{"compound": "reactant complex of the gas-phase reaction CoCp(CO) + SiH(OSiH3)3 → CoH(Si(OSiH3)3)Cp(CO)", "system": "triplet; second reactant: a molecular model of a hydride; surface modeled: silica", "method": "r2SCAN-D4//ωB97X-D3(BJ)", "remark": "not checked against measurements", "H − H(separated reactants) at 298 K [kJ mol⁻¹]": -44.3}
{"compound": "amorphous form of InGaZnO4", "system": "O atom (bonded to 2 Ga and 1 Zn; 3.13 Å from the defect) at an O vacancy holding one H (charge +1; as H on metal; the missing O was bonded to 1 Ga and 2 Zn; nearest metals Zn at 1.8 Å, Zn at 2.6 Å, Ga at 3.5 Å, Zn at 3.6 Å and Zn at 3.6 Å)", "method": "LAK on r2SCAN geometries", "remark": "such values missed their lab check; a learned potential made the glass; includes a lasting rearrangement of the glass; the sign means little, as η is near 1", "NQCC C_Q for ¹⁷O [MHz]": 3.93}
{"compound": "the gas-phase dissociation GeF(NH2)2⁻ → GeF(NH2)⁻ + NH2", "method": "ωB97M-V//ωB97X-D3(BJ)", "remark": "not checked against measurements", "fragmentation energy at 0 K [eV]": 3.40}
{"compound": "H_i near the a-HfO2/a-In3GaZn2O8 interface", "system": "2.9 Å from interface 2 in a-HfO2, bonded to 1 O for q = +1 and to 2 Hf + 1 Zn for q = -1", "method": "HSE06", "remark": "one site in one model; shallow levels aren't counted", "stable charge q between the valence and conduction band edges of a-In3GaZn2O8 [e]": 1}
{"compound": "AlOF in amorphous form", "system": "reaction Al* + 3 F* + pyridine(g) → Al vacancy + AlF3(py)(g) (py = pyridine) at a top Al atom (originally bonded to 4 F and 2 O), rebuilt surface structure, A_cell = 1.39 nm²", "method": "ωB97M-V//r2SCAN+rVV10", "remark": "not checked against measurements; one site of one small amorphous model", "overall reaction energy per atom removed [eV]": 3.47}
{"compound": "defect of charge +2 consisting of holes self-trapped as a peroxide in an amorphous oxide of indium, gallium and zinc in the atomic ratio 10:1:1", "system": "in the few-Å vicinity of a VBM O atom, initially threefold coordinated (Zn 1.99 Å, In 2.00 Å, In 2.05 Å)", "method": "r2SCAN", "remark": "a learned potential made the glass; not checked against measurements, and a related check on crystals missed; a single hole may be bound too weakly; one site in one model; includes a lasting rearrangement of the glass; a lower form of another sort isn't counted; the holes would rather be in the valence band", "(2+/+) CTL below the CBM [eV]": 1.17, "(2+/+) CTL above the VBM [eV]": -0.07}
{"compound": "CH2C(O)CHC(CH2)O(a) → CH2C(CH)O(a) + CH2CO(a) on the ruthenium (10-15) surface", "method": "rev-vdW-DF2", "r‡(C–C), breaking bond [angstrom]": 1.90, "magnitude of the TS imaginary frequency with the slab atoms held fixed [cm-1]": 461, "Bader charge on the adsorbate in the transition state (net) [e]": -1.37, "ΔE_ZPE‡ for the forward reaction [eV]": -0.11}
{"compound": "gas-phase reaction Ni(Me-amd)2 → Ni(Me-amd) + Me-amd", "system": "Me-amd: N,N'-dimethylacetamidinate", "method": "r2SCAN-D4//PBE0-D3(BJ)", "remark": "not checked against measurements", "enthalpy of reaction at 298 K [kJ mol⁻¹]": 368.8}
{"compound": "substitutional Pt on one Si site 5.1 Å below the Si-terminated PtSi(011) surface", "system": "indexed with b < a < c", "method": "rev-vdW-DF2", "remark": "this method missed its lab check on pure metals", "energy to replace one silicon atom with platinum using the elemental solids as reservoirs [eV]": 1.16}
{"compound": "hydroxylated (101) surface of α-cristobalite SiO2, 4.9 OH nm⁻², all single silanols", "system": "reaction O-SiH2(NHtBu)* + NH3 → O-SiH2(NH2)* + tBuNH2 (co-reactant's ligand exchange; following O-H* + SiH2(NHtBu)2 → O-SiH2(NHtBu)* + tBuNH2; the grafted Si is bonded to one O of the surface), in-plane supercell area 1.63 nm²", "method": "r2SCAN+rVV10", "ZPE correction to the activation barrier, relative to the adsorbed state [eV]": -0.03, "ZPE correction to the transition state energy, referenced to the separated reactants [eV]": 0.08, "zero-point correction to E_ads before reaction [eV]": 0.11, "ZPE(separated products) − ZPE(separated reactants) [eV]": 0.09}
{"compound": "non-crystalline In–Ga–Zn oxide with [In]:[Ga]:[Zn] = 4:2:3", "system": "metal with a share of the trapped electrons at an O vacancy holding one H (charge -1; with two electrons trapped on metals)", "method": "HSE06 ΔSCF on r2SCAN geometries", "remark": "not checked against measurements; a learned potential made the glass; without the cell's charged background, about 0.2 eV higher per unit of positive charge; most sites may ionize in a larger cell; most sites are probably less stable than at charge +1", "mean Zn 2p core-level binding-energy shift over 4 Zn sites (relative to the Zn mean in the defect-free film) [eV]": -0.19, "Zn 2p XPS binding-energy shift from the element's average in the defect-free film (lowest of 4 sites occupied by Zn) [eV]": -0.43, "maximum ΔE_B(Zn 2p) over 4 Zn-occupied sites, referenced to the mean for Zn in the defect-free film [eV]": 0.13}
{"compound": "bare AlN(10-10)", "system": "N atom (in C4H13N2Si; bonded to 2 C and Si, and to Al of the surface) of reacted SiH(NMe2)3 (split into C4H13N2Si (on Al and N) and C2H6N (on Al)), coverage 1.08 per nm²", "method": "HSE06 ΔSCF on r2SCAN+rVV10 geometries", "remark": "not checked against measurements; other products may be lower", "chemical shift ΔE_b of the N 1s core level relative to N with 2 C and one Si as bonded neighbours in an isolated HSi(NMe2)3 molecule [eV]": 0.61}
{"compound": "amorphous hydrogenated carbon (a-C:H) containing 36 at.% hydrogen (C96H54 model)", "system": "one CH4 molecule, bottleneck of one simulation box, all-C ring of size 28, nearest atom of the unperturbed glass 1.35 Å from the center, minimum guest–host separation r(H···H) = 1.75 Å", "method": "r2SCAN+rVV10", "remark": "the glass is a bond-switching model", "hop length [angstrom]": 6.7, "maximum host-atom displacement between the endpoints of the migration step [angstrom]": 0.9, "saddle-point energy of that single hop relative to its higher-energy endpoint (lower-precision settings) [eV]": 1.19, "activation energy for that single hop out of the deeper well (coarser computational settings) [eV]": 1.83}
{"compound": "MgO", "space_group": "Fm-3m", "system": "vacancy of O, charge +2", "method": "r2SCAN", "remark": "such values missed their lab check", "initial-state contribution to the O 1s XPS binding-energy shift from the pristine crystal, averaged over 10 atoms 2.9 Å from the defect centre [eV]": 1.00}
{"compound": "Zn2SnO4", "space_group": "P4122", "system": "Ca on Sn's site", "method": "DD-RSH-CAM", "remark": "a charge may not be stable; the host's gap may be too wide", "(+/0) CTL above the VBM [eV]": 2.40, "(+/0) CTL below the CBM [eV]": 2.37, "(0/-) CTL above the VBM [eV]": 2.52, "(0/-) CTL below the CBM [eV]": 2.26, "(-/2-) CTL above the VBM [eV]": 2.58, "(-/2-) CTL below the CBM [eV]": 2.20}
{"compound": "clean Cu(111) surface", "system": "reaction Hf(MeCp)2Me(OMe) → Hf(MeCp)2(OMe)* + Me* (Hf(MeCp)2Me(OMe) = methoxo(methyl)bis(methylcyclopentadienyl)hafnium) at a full inhibitor layer of aniline (bound by aniline → C6H6N* + ½ H2; 5.4 per nm²), less one molecule per cell,, in-plane cell area 1.48 nm²", "method": "rev-vdW-DF2//r2SCAN+rVV10", "remark": "not checked against measurements; a surface atom is drawn up, over an unknown barrier", "ΔE_r for forming the adsorbed products from the non-interacting reactants [eV]": 1.43}
{"compound": "gas-phase ion-pair formation e⁻ + SiMe(NCO) → Si(NCO)⁺ + CH3⁻ + e⁻", "method": "ωB97M-V//ωB97X-D3(BJ)", "remark": "not checked against measurements", "0 K thermochemical limit for the reaction [eV]": 9.85}
{"compound": "the gas-phase reaction Ag(guan) → Ag + guan", "system": "guan: N,N'-diisopropyl-2-dimethylamidoguanidinato", "method": "a collision-limit estimate on CCSD(T)//PBE0-D3(BJ)", "remark": "not checked against measurements; the program warned about an electronic state", "upper bound on log10(k∞/s⁻¹) at 200 °C": -7.5, "upper bound on log10(k∞/s⁻¹) at 300 °C": -3.3, "upper bound on log10(k∞/s⁻¹) at 400 °C": -0.3}
{"compound": "hydroxylated monoclinic HfO2 (-111) surface with 2.3 terminal OH/nm² and 2.3 bridging OH/nm²", "system": "etch step *Hf + *OH + HF(g) + NH3(g) → *Hf-F + H2O(g) + NH3(g) (HF turning OH into H2O, with NH3 as the proton's relay), 1.31 nm² slab cell", "method": "HSE06-D3(BJ)//r2SCAN+rVV10", "remark": "not checked against measurements", "co-adsorption energy of both molecules before reaction (negative if bound) [eV]": -1.99, "ΔE_r from isolated reactants to desorbed products [eV]": -0.52, "energy change from the separated reactants to the products as adsorbed, desorption not included [eV]": -2.39, "desorption energy (E_des) of both product molecules [eV]": 1.87}
{"compound": "second transition state in the aqueous cleavage of the Si-O bond of Si(OH)3-OSi(OH)3 (a cluster model of SiO2) by water (helped by ethylenediamine)", "system": "3 further explicit waters, etchant at 1 mol/L, associative path; at this point: Si-O breaks", "method": "ωB97M-V/SMD//B3LYP-D4", "Wiberg bond index of the Si–O bond to the leaving group": 0.27, "intrinsic atomic orbital partial charge on the central silicon atom [e]": 1.87, "IAO charge q(O) of the leaving atom [e]": -1.04}
{"compound": "neutral As atom interacting with a neutral Ir atom in vacuum", "system": "zero of energy at infinitely separated atoms, lowest electronic state obtained", "method": "scalar-relativistic PBE0", "remark": "not checked against measurements", "V(r = 0.8 Å) [eV]": 516.7, "V(r = 0.9 Å) [eV]": 316.5}
{"compound": "gaseous LaCl3", "system": "name: lanthanum trichloride", "method": "ωB97M-V//ωB97X-D3(BJ)", "La-centred 5d character of the orbital holding the additional electron in the structurally relaxed anion [%]": 47, "La-centred 6s character of the orbital holding the additional electron in the structurally relaxed anion [%]": 42, "contribution from outside the free atoms' occupied shells to the extra electron's orbital in the optimised anion [%]": 10, "RMS radius of the excess-electron orbital in the relaxed anion [angstrom]": 2.3}
{"compound": "gaseous MoCp⁻", "system": "septet, anion of: (cyclopentadienyl)molybdenum", "method": "PBE0-D3(BJ)//ωB97X-D3(BJ)", "electronic energy of the triplet relative to the septet [eV]": 0.77}
{"compound": "oxygen interstitial defect in amorphous In-Ga-Zn oxide of metal composition In:Ga:Zn = 2:1:3", "system": "charge 0, as a peroxide ion, with O bonded to In at 2.16 Å, In at 2.25 Å, In at 2.29 Å, and O bonded to Zn at 2.07 Å, Zn at 2.10 Å", "method": "r2SCAN", "remark": "a learned potential made the glass", "O–O bond distance [angstrom]": 1.472, "harmonic frequency of the defect's highest localized mode with the host clamped [cm-1]": 906, "average Bader charge of those O atoms [e]": -0.71}
{"compound": "non-crystalline SiC hydrogenated to 42 at.% H (cell formula Si40C44H60)", "system": "one Ar atom", "method": "r2SCAN+rVV10", "remark": "not checked against measurements; the glass is a bond-switching model", "binding energy at the deepest site in the host (free gas as zero, negative if bound, median across 5 cells) [eV]": 0.02, "median solution energy over 5 cells with zero-point correction (most favourable site in each, relative to the free gas, negative if bound) [eV]": 0.04}
{"compound": "t-phase (P42/nmc) Hf0.5Zr0.5O2 with Gd and Ga dopants on 3.12% and 3.12% of the cation sites and compensating vacancies on 1.56% of the O sublattice", "system": "zero stress, one Hf15Zr15GdGaO63 special quasirandom structure (SQS)", "method": "r2SCAN+rVV10", "remark": "this method missed its lab check; the tetragonal cell is distorted, and is tetragonal only on average", "mean strain-clamped static permittivity, electronic plus ionic": 47.0, "minimum principal value of the static relative permittivity tensor at fixed strain": 18.9, "intermediate principal static dielectric constant at constant strain": 43.9, "largest eigenvalue of the static dielectric tensor at fixed strain": 78.0}
{"compound": "BaAu2Sb2", "space_group": "P21/m", "system": "r2SCAN structure, axes b < a < c", "method": "LAK", "remark": "without dispersion, so weakly bound layers or chains may lie too far apart", "resistivity scaling figure of merit ρλ (constant-λ approximation, from orientation-averaged σ) [×10⁻¹⁶ Ω m²]": 23.5}
{"compound": "freestanding (-111)-oriented monoclinic HfO2 (P21/c) thin film with a thickness of 6 cation layers", "system": "bare, doped with 1 Ce for Hf per 44 Å² cell, dopants in the middle layers", "method": "r2SCAN+rVV10", "remark": "not checked against measurements", "solution energy (taking up fluorite CeO2 and giving off monoclinic HfO2) [eV per Ce]": 1.009, "absolute change on doping in the vacuum-level difference between the two faces [eV]": 0.04}
{"compound": "the gas-phase reaction SrCp2 → SrCp + Cp", "method": "a collision-limit estimate on CCSD(T)//PBE0-D3(BJ)", "remark": "not checked against measurements", "upper bound on log10(k∞/s⁻¹) at 200 °C": -22.8, "upper bound on log10(k∞/s⁻¹) at 300 °C": -15.5, "upper bound on log10(k∞/s⁻¹) at 400 °C": -10.4}
{"compound": "gas-phase dissociative ionization e⁻ + ZnEt2(NH3) → ZnEt2 + NH3⁺ + 2 e⁻", "method": "PBE0-D3(BJ)//ωB97X-D3(BJ)", "remark": "not checked against measurements", "0 K thermochemical limit for the reaction [eV]": 10.33}
{"compound": "GaMe3 adsorbed on 4H-SiC(0001), with one OH on each top Si atom", "system": "intact molecule, surface coverage 1.02 nm^-2", "method": "r2SCAN+rVV10", "remark": "an idealized termination", "net Bader charge of the adsorbate [e]": 0.01, "ΔE_vac on adsorption [eV]": 0.19}
{"compound": "single oxygen vacancy with an added SH unit near the amorphous Al2O3/amorphous InGaZnO4 heterointerface", "system": "0.2 Å from interface 1 on the amorphous InGaZnO4 side", "method": "TASK", "remark": "one site in one model; shallow levels aren't counted; the passivant doesn't stay bonded at the defect", "equilibrium charge state for E_F = E_VBM of a-InGaZnO4 [e]": 3, "stable charge state with the Fermi level at the conduction band minimum of a-InGaZnO4 [e]": 1}